{"compound": "monoclinic WMgO₄", "method": "MPB, on r²SCAN+rVV10 with the gap of HSE06", "shortest wavelength with anomalous dispersion in a waveguide [nm]": 608}
{"compound": "LiSr2ReN4", "space_group": "P21/m", "method": "MPB, on r²SCAN+rVV10 with the gap of HSE06", "shortest wavelength with anomalous dispersion in a waveguide [nm]": 703}
{"compound": "LiNb₂O₅ (lithium niobium oxide)", "space_group": "#1", "method": "MPB, on r²SCAN with the gap of HSE06", "shortest wavelength with anomalous dispersion in a waveguide [nm]": 1548}
{"compound": "KAlTiO₄ (potassium aluminum titanium oxide)", "space_group": "#159", "system": "gap: own", "method": "MPB, on r²SCAN", "shortest wavelength with anomalous dispersion in a waveguide [nm]": 822}
{"compound": "Ba₂ThS₆ (barium thorium sulfide)", "space_group": "#137", "method": "MPB, on r²SCAN+rVV10 with the gap of HSE06", "shortest wavelength with anomalous dispersion in a waveguide [nm]": 729}
{"compound": "CuIn₅Te₈ (copper indium telluride)", "space_group": "#5", "method": "MPB, on r²SCAN+rVV10 with the gap of HSE06", "shortest wavelength with anomalous dispersion in a waveguide [nm]": 1450}
{"compound": "CaLa4Si3O13", "space_group": "P63", "method": "MPB, on r²SCAN with the gap of HSE06", "shortest wavelength with anomalous dispersion in a waveguide [nm]": 568}
{"compound": "In₅As₃S₃", "space_group": "#8", "method": "MPB, on r²SCAN+rVV10 with the gap of HSE06", "shortest wavelength with anomalous dispersion in a waveguide [nm]": 1056}
{"compound": "pseudowollastonite-type SrGeO₃", "space_group": "#15", "method": "MPB, on r²SCAN with the gap of HSE06", "shortest wavelength with anomalous dispersion in a waveguide [nm]": 665}
{"compound": "Ca₂NbO₄ (calcium niobium oxide)", "space_group": "#55", "method": "MPB, on r²SCAN with the gap of HSE06", "shortest wavelength with anomalous dispersion in a waveguide [nm]": 991}
{"compound": "NaTaN₂ (sodium tantalum nitride)", "space_group": "#227", "method": "MPB, on r²SCAN with the gap of HSE06", "shortest wavelength with anomalous dispersion in a waveguide [nm]": 1522}
{"compound": "Bi₄GeTe₇", "space_group": "#164", "method": "MPB, on r²SCAN+rVV10 with the gap of HSE06", "remark": "the shortest wavelength that was tried", "shortest wavelength with anomalous dispersion in a waveguide [nm]": 1443}
{"compound": "MgB₉N", "space_group": "#166", "method": "MPB, on r²SCAN with the gap of HSE06", "shortest wavelength with anomalous dispersion in a waveguide [nm]": 609}
{"compound": "La2SiO5", "space_group": "P21/c", "method": "MPB, on r²SCAN with the gap of HSE06", "shortest wavelength with anomalous dispersion in a waveguide [nm]": 577}
{"compound": "BaZnO₂ (barium zinc oxide)", "space_group": "#152", "method": "MPB, on r²SCAN with the gap of HSE06", "shortest wavelength with anomalous dispersion in a waveguide [nm]": 700}
{"compound": "orthorhombic CaZrO3", "space_group": "Pnma", "method": "MPB, on r²SCAN with the gap of HSE06", "shortest wavelength with anomalous dispersion in a waveguide [nm]": 589}
{"compound": "WO3", "space_group": "Pbcm", "method": "MPB, on r²SCAN with the gap of HSE06", "shortest wavelength with anomalous dispersion in a waveguide [nm]": 770}
{"compound": "ilmenite NaSbO₃", "space_group": "#148", "method": "MPB, on r²SCAN with the gap of HSE06", "shortest wavelength with anomalous dispersion in a waveguide [nm]": 647}
{"compound": "AgMg₂AlTe₄ (silver magnesium aluminum telluride)", "space_group": "#121", "method": "MPB, on r²SCAN with the gap of HSE06", "shortest wavelength with anomalous dispersion in a waveguide [nm]": 810}
{"compound": "wolframite TaInO₄", "space_group": "#13", "method": "MPB, on r²SCAN with the gap of HSE06", "shortest wavelength with anomalous dispersion in a waveguide [nm]": 578}
{"compound": "GaAsSe3", "space_group": "Cmc21", "method": "MPB, on r²SCAN with the gap of HSE06", "remark": "the shortest wavelength that was tried", "shortest wavelength with anomalous dispersion in a waveguide [nm]": 1667}
{"compound": "Ga₂SrGe₂O₈", "space_group": "#14", "method": "MPB, on r²SCAN with the gap of HSE06", "shortest wavelength with anomalous dispersion in a waveguide [nm]": 698}
{"compound": "GeSi₇", "space_group": "#217", "method": "MPB, on r²SCAN with the gap of HSE06", "remark": "the shortest wavelength that was tried", "shortest wavelength with anomalous dispersion in a waveguide [nm]": 1234}
{"compound": "Bi2Si2O7", "space_group": "C2/m", "method": "MPB, on r²SCAN with the gap of HSE06", "shortest wavelength with anomalous dispersion in a waveguide [nm]": 658}
{"compound": "CdRbGeAs₂", "space_group": "#2", "method": "MPB, on r²SCAN+rVV10 with the gap of HSE06", "remark": "the shortest wavelength that was tried", "shortest wavelength with anomalous dispersion in a waveguide [nm]": 1023}
{"compound": "Al4SiC4", "space_group": "P63mc", "system": "gap: G0W0", "method": "MPB, on r²SCAN with the gap of G0W0@r²SCAN", "remark": "the shortest wavelength that was tried", "shortest wavelength with anomalous dispersion in a waveguide [nm]": 624}
{"compound": "TaLaNaKO₅", "space_group": "#129", "method": "MPB, on r²SCAN with the gap of HSE06", "shortest wavelength with anomalous dispersion in a waveguide [nm]": 638}
{"compound": "SrMg₂Sb₂ (strontium magnesium antimonide)", "space_group": "#164", "method": "MPB, on r²SCAN with the gap of HSE06", "remark": "the shortest wavelength that was tried", "shortest wavelength with anomalous dispersion in a waveguide [nm]": 913}
{"compound": "rhombohedral TiBaO₃", "space_group": "#160", "method": "MPB, on r²SCAN with the gap of HSE06", "shortest wavelength with anomalous dispersion in a waveguide [nm]": 634}
{"compound": "Ti4SnO10", "space_group": "P-1", "method": "MPB, on r²SCAN with the gap of HSE06", "shortest wavelength with anomalous dispersion in a waveguide [nm]": 640}
{"compound": "Ba2CaTeO6", "space_group": "Fm-3m", "system": "gap: own", "method": "MPB, on r²SCAN", "shortest wavelength with anomalous dispersion in a waveguide [nm]": 619}
{"compound": "GaSiO₃", "space_group": "#96", "method": "MPB, on r²SCAN with the gap of HSE06", "shortest wavelength with anomalous dispersion in a waveguide [nm]": 763}